DFT results

At the r²SCAN level, the interstitially B-doped (011) twin boundary of C54-TiSi2 (0.88 solute atoms per nm², with a the shortest axis and c the longest) shows a nearest-neighbour B–Si spacing (minimum) of 2.01 Å, a nearest-neighbour B–Ti spacing (minimum) of 2.48 Å, a Q_Bader of solute B of -2.29 e and an expansion normal to the boundary relative to the clean boundary of 0.03 Å.